First-principles data

TiPt8 (space group I4/mmm) by OFR2 => near-Fermi-level density of states (DOS, window half-width ≈ 0.2 eV) 0.929 states/eV per atom
tetragonal Ti5Zn2Al (space group I4/mmm) by r2SCAN+SOC => near-Fermi-level density of states (DOS, window half-width ≈ 0.2 eV) 0.985 states/eV per atom
monoclinic SiGe5O12 (space group Cm), at 6 GPa by hybrid DFT (HSE06) => calculated direct gap Eg,dir 5.783 eV
cinnabar-type mercuric selenide (space group P3_221), at 1 GPa by PET-MAD-S 1.6+D3(BJ) (machine-learned potential) => min. optical phonon freq. at Γ (imag. as negative) 33.22 1/cm